Calculated properties

Crystal & Case & Method & Remark & Result \\
\hline
thermal ALD of Ti5Si3 on Si/Ti-terminated Ti5Si3(0001) from Ti(C6H6)2, then Si3H8 & doses: 10 Pa for 2 s then 100 Pa for 10 s, with 5 s purges & a mean-field microkinetic model on optB88-vdW//rev-vdW-DF2 (worse than guessing on published processes) & this model missed its lab check; growth from the precursor alone may be false; the model has no sink for the precursor's carbon, so any that stays limits growth; no growth of Ti5Si3; that may be false, as this functional puts deposition too far uphill; not yet steady & net GPC (Si, 200 °C) 0.014 atoms/nm²; net GPC (Ti, 200 °C) 0.0070 atoms/nm² \\
thermal ALD of ZrSi2 on Si-terminated ZrSi2(021) (axes c < a < b) from Zr(N(CH3)2)3Cp, then SiH2Cl2 & doses: 10 Pa for 2 s then 100 Pa for 10 s, with 5 s purges & a mean-field microkinetic model on RPBE//rev-vdW-DF2 (worse than guessing on published processes) & this model missed its lab check; the model has no sink for the precursor's carbon, so any that stays limits growth; some by-products' volatility is assumed; no growth of ZrSi2; that may be false, as this functional puts deposition too far uphill & net GPC (Si, 400 °C) 0.00 atoms/nm²; net GPC (Zr, 400 °C) 0.00 atoms/nm² \\
thermal ALD of TiSi2 on Si/Ti-terminated C54-TiSi2(131) (axes a < b < c) from Ti(N(CH3)2)3Cp, then SiH2I2 & doses: 10 Pa for 2 s then 100 Pa for 10 s, with 5 s purges & a mean-field microkinetic model on RPBE//rev-vdW-DF2 (worse than guessing on published processes) & this model missed its lab check; the precursor already loosens a ligand as it lands; the model has no sink for the precursor's carbon, so any that stays limits growth; saturation is unsure, as dense layers rebuild the surface; no growth of TiSi2; that may be false, as this functional puts deposition too far uphill & net GPC (Si, 400 °C) 0.00 atoms/nm²; net GPC (Ti, 400 °C) 0.00 atoms/nm² \\